First-principles data

Calculations on the hydrogen–strontium complex (H_{i}–Sr_{La}) in A-type lanthanum oxide (charge -1, spin 1/2, about Cs symmetry, nucleus: La with 7 O at 2.32 to 2.77 Å, 4.78 Å from the atom with the most spin, mean of 2 alike) with PBEsol on HSE06 geometries (remark: this charge is never the stable one; the isotropic part lacks core polarization) yield an A_iso(¹³⁹La) of 29.6 MHz and a lanthanum-139 axial hyperfine parameter b (with A∥ = a + 2b) of 5.24 MHz.